Crystal & Space group & Case & Theory & Remark & Direct multiphonon capture cross-section at 300 K (electron capture at charge 0) [cm²] \\
\hline
monoclinic HfO$_{2}$ & P2$_{1}$/c, #14 & H–Nb complex ($\mathrm{H_{i}}$–$\mathrm{Nb_{Hf}}$), net spin 0 μB at charge 0 and 1 μB at charge -1 & HISS + one-dimensional multiphonon theory with HSE06 coupling & such values missed their lab check badly, and real capture can be far faster & 1.4e-16 \\